At the r2SCAN meta-GGA level, MgSiO3 [P-1] shows a ρ$_{calc}$ of 3.53 g/cc and a cohesion energy of 5.92 eV/atom. In experiments on MgSiO3 (enstatite, Pbca), the density is 3.209 g/cm³ (298 K, specific gravity).
According to r2SCAN meta-GGA, CoGaAl [I4/mmm] has a ρ$_{calc}$ of 5.83 g/cc, a decomposition energy (negative if stable) of 181 meV per atom, a cohesion energy of 3.90 eV/atom and a density of states at the Fermi energy of 0.45 per eV per atom.
According to r2SCAN meta-GGA, ZrRuO$_4$ [P2$_1$/c] has a ρ$_{calc}$ of 6.37 g/cc, a decomposition energy (negative if stable) of 72 meV per atom and a cohesion energy of 6.29 eV/atom.
According to r2SCAN meta-GGA, Cs$_2$SiH$_6$ [Fm$\bar{3}$m] has a ρ$_{calc}$ of 3.21 g/cc, a decomposition energy (negative if stable) of -111 meV per atom and a cohesion energy of 2.51 eV/atom.
According to r²SCAN+rVV10, Cu$_2$Hg$_2$O$_5$ [P1] has a ρ$_{calc}$ of 9.28 g/cc, a decomposition energy (negative if stable) of 34 meV per atom and a cohesion energy of 3.21 eV/atom.
According to r2SCAN meta-GGA, Zn3AlCrN4 [P21/c] has a ρ$_{calc}$ of 5.71 g/cc, a decomposition energy (negative if stable) of 88 meV per atom and a cohesion energy of 3.91 eV/atom.
At the r2SCAN meta-GGA level, ZrMo3B2C2 [Amm2] shows a ρ$_{calc}$ of 8.02 g/cc, a decomposition energy (negative if stable) of 63 meV per atom, a cohesion energy of 6.77 eV/atom and a density of states at the Fermi energy of 0.32 per eV per atom.
According to DFT-LDA, MnTi2Ta17Nb4S16 [Pm] has a ρ$_{calc}$ of 9.95 g/cc, a decomposition energy (negative if stable) of 105 meV per atom and a density of states at the Fermi energy of 0.14 per eV per atom.
At the r²SCAN+rVV10 level, Hf(CO3)2 [P63/mmc] shows a ρ$_{calc}$ of 4.04 g/cc, a decomposition energy (negative if stable) of 148 meV per atom and a cohesion energy of 6.42 eV/atom.
At the r²SCAN+rVV10 level, FeSi$_3$P$_5$ [P1] shows a ρ$_{calc}$ of 3.46 g/cc, a decomposition energy (negative if stable) of 52 meV per atom and a cohesion energy of 4.35 eV/atom.
At the r2SCAN meta-GGA level, AlTiN [P$\bar{3}$m1] shows a ρ$_{calc}$ of 4.20 g/cc, a decomposition energy (negative if stable) of 292 meV per atom, a cohesion energy of 5.47 eV/atom and a density of states at the Fermi energy of 0.39 per eV per atom.
According to r²SCAN+rVV10, CaCd7Al4As4S8 [Cm] has a ρ$_{calc}$ of 4.50 g/cc, a decomposition energy (negative if stable) of 28 meV per atom and a cohesion energy of 3.49 eV/atom.
At the r²SCAN+U+rVV10 level, LaVF$_7$ [P2$_1$/c] shows a ρ$_{calc}$ of 4.95 g/cc and a decomposition energy (negative if stable) of 26 meV per atom.
At the r²SCAN+rVV10 level, BiRuTaO$_7$ [C2] shows a ρ$_{calc}$ of 7.24 g/cc, a decomposition energy (negative if stable) of 177 meV per atom, a cohesion energy of 5.44 eV/atom and a density of states at the Fermi energy of 0.25 per eV per atom.
At the r²SCAN+rVV10 level, TlCd$_5$O(OH)$_6$F$_5$ [Pm] shows a ρ$_{calc}$ of 5.99 g/cc, a decomposition energy (negative if stable) of 13 meV per atom and a cohesion energy of 3.56 eV/atom.
According to r²SCAN+rVV10, BiScSnO5 [Cc] has a ρ$_{calc}$ of 7.13 g/cc, a decomposition energy (negative if stable) of 80 meV per atom and a cohesion energy of 5.38 eV/atom.
According to r2SCAN meta-GGA, antiperovskite La$_3$AlN has a ρ$_{calc}$ of 5.73 g/cc, a cohesion energy of 4.92 eV/atom and a density of states at the Fermi energy of 0.459 per eV per atom.
At the r²SCAN+U+rVV10 level, CoSnWO6 [P-421m] shows a ρ$_{calc}$ of 7.48 g/cc and a decomposition energy (negative if stable) of 32 meV per atom.
According to r2SCAN meta-GGA, CsCuMoS$_4$ [I$\bar{4}$] has a ρ$_{calc}$ of 3.67 g/cc, a decomposition energy (negative if stable) of -14 meV per atom and a cohesion energy of 4.05 eV/atom.
At the r²SCAN+U+rVV10 level, CuHgO$_2$ [C2/m] shows a ρ$_{calc}$ of 9.37 g/cc and a decomposition energy (negative if stable) of 32 meV per atom.
According to r2SCAN meta-GGA, Be$_3$In$_2$O$_4$ [P4$_2$/nnm] has a ρ$_{calc}$ of 4.86 g/cc, a decomposition energy (negative if stable) of 289 meV per atom, a cohesion energy of 5.10 eV/atom and a density of states at the Fermi energy of 0.06 per eV per atom.
At the r2SCAN meta-GGA level, Sc6InGaB2 [Fm-3m] shows a ρ$_{calc}$ of 3.94 g/cc, a decomposition energy (negative if stable) of 139 meV per atom, a cohesion energy of 4.63 eV/atom and a density of states at the Fermi energy of 0.86 per eV per atom.
According to r2SCAN meta-GGA, FeNiSi [Pnma] (no spin) has a ρ$_{calc}$ of 7.52 g/cc, a cohesion energy of 4.83 eV/atom and a density of states at the Fermi energy of 0.836 per eV per atom.
At the r2SCAN meta-GGA level, BaZnO$_2$ [P3$_1$21] shows a ρ$_{calc}$ of 5.80 g/cc, a decomposition energy (negative if stable) of -11 meV per atom and a cohesion energy of 4.56 eV/atom.
At the r2SCAN meta-GGA level, Pb$_2$Ta$_2$O$_7$ [Cmc2$_1$] (no spin) shows a ρ$_{calc}$ of 9.47 g/cc and a cohesion energy of 6.23 eV/atom.
According to r²SCAN+rVV10, Ti3AuSb5 [P-421m] has a ρ$_{calc}$ of 8.12 g/cc, a decomposition energy (negative if stable) of 69 meV per atom, a cohesion energy of 4.00 eV/atom and a density of states at the Fermi energy of 0.35 per eV per atom.
According to r2SCAN meta-GGA, Hf$_2$MoC$_3$ [P$\bar{3}$m1] has a ρ$_{calc}$ of 11.60 g/cc, a decomposition energy (negative if stable) of 79 meV per atom, a cohesion energy of 7.58 eV/atom and a density of states at the Fermi energy of 0.21 per eV per atom.
At the r2SCAN meta-GGA level, Sr7Ni2Pd15 [P-3m1] shows a ρ$_{calc}$ of 8.29 g/cc, a decomposition energy (negative if stable) of 29 meV per atom, a cohesion energy of 4.03 eV/atom and a density of states at the Fermi energy of 0.37 per eV per atom.
At the HSE06 hybrid DFT level, CuBe$_4$O$_5$ [Imma] shows a ρ$_{calc}$ of 4.01 g/cc and a decomposition energy (negative if stable) of 42 meV per atom.
According to r2SCAN meta-GGA, wurtzite-derived Zn$_2$PN$_3$ has a ρ$_{calc}$ of 5.40 g/cc, a decomposition energy (negative if stable) of -202 meV per atom and a cohesion energy of 4.00 eV/atom.
At the r2SCAN meta-GGA level, ZrGe$_3$ [Pmma] shows a ρ$_{calc}$ of 5.99 g/cc, a decomposition energy (negative if stable) of 243 meV per atom, a cohesion energy of 4.56 eV/atom and a density of states at the Fermi energy of 0.44 per eV per atom.
At the r²SCAN+rVV10 level, NiTiTe$_4$ [P3m1] shows a ρ$_{calc}$ of 6.66 g/cc, a decomposition energy (negative if stable) of 17 meV per atom, a cohesion energy of 3.83 eV/atom and a density of states at the Fermi energy of 0.51 per eV per atom.